Simulation summary

With HSE06, we obtain for a random substitutional alloy of SbBiSe3 [Pnma] a gaps to the conduction edge at other points (near k = (0, 0.14, 0)) of 1.57 eV, a gaps to the conduction edge at other points (near k = (0.27, 0.29, 0)) of 1.59 eV and a gaps to the conduction edge at other points (zone-boundary point k = (0.5, 0, 0)) of 1.76 eV.
Calculations on the (001) surface plane of ThZn4 [I4/mmm] (top layer half a layer of Zn, then 2 Zn) with r2SCAN yield a work function of 4.2 eV.
With r2SCAN+rVV10 with HSE06 band edges, we obtain for Sn on In's site in ZnIn2TeSe3 [P1] (site 1a at 0.26 0.77 0.51) a unpaired electrons (charge +1) of 0.00, a unpaired electrons (charge 0) of 1 and a unpaired electrons (charge -1) of 0.00.
Calculations on the (011) surface plane of stibivanite-2O (VSb2O5) (top layer O, then Sb, O and VO) with r2SCAN+U yield an outer atoms move out from slab middle (O) of -0.06 Å.
With HSE06, we obtain for S on F's site in KBOF2 [P21/c] (site 4e at 0.09 0.72 0.37) a transition level above valence band (0/-1) of 3.83 eV and a transition level below conduction band (0/-1) of 4.28 eV.
Calculations on the (10-10) surface plane of YbHgPb [P63/mmc] (top layer HgPb, then 2 Yb) with r2SCAN yield an outer atoms move out from slab middle (Hg) of 0.18 Å and an outer atoms move out from slab middle (Pb) of 0.10 Å.
Calculations on the (001) surface plane of HfNiZn5 [P4/mmm] (top layer half a layer of Ni, then 2 Zn) with r2SCAN yield an outer atoms move out from slab middle (Ni) of -0.54 Å.
Calculations on an As_Ga center in 2H-GaAs with r2SCAN with HSE06 band edges (remark: further charges may be stable) yield a transition level above valence band (+2/+1) of 0.19 eV, a transition level below conduction band (+2/+1) of 1.15 eV, a transition level above valence band (+1/0) of 0.60 eV and a transition level below conduction band (+1/0) of 0.75 eV.